Formula; Space group; System; Functional; Near-Fermi-level density of states (DOS, window half-width ≈ 0.2 eV) [states/eV per atom]
CaZnGe; P4/nmm; on the lattice of CaZnSn; vdW-DF-cx; 0.208
Hf2ZrCuN; P4/mmm; -; optB88-vdW; 0.477